Within r²SCAN+rVV10, the (010) surface of SrAl2Te2Se2 (space group Cccm) (ending in half a plane of Sr over Te) is found to have a half the trace of the surface stress tensor (tensile positive) of 0.0 N/m. Within r²SCAN with HSE06 band edges, AgBiS2 (space group R-3m) is found to have an n-type Fermi-level limit below the conduction band edge of 0.51 eV. Within HSE06, C on O's site next to Cl on O's site in β-Ga2O3 (space group C2/m) (remark: C_O–Cl_O(+5) may not be converged; the host may rearrange around C_O–Cl_O(+5)) is found to have a metastable (4+/5+) level relative to the valence band maximum of 2.01 eV and a metastable (4+/5+) level's depth below the conduction band minimum of 2.18 eV. Within HSE06, a BaFe4InO7(001) slab (space group P2_1) (Fe termination above O, from the bulk band edges) is found to have a conduction band minimum below the vacuum level of 3.57 eV.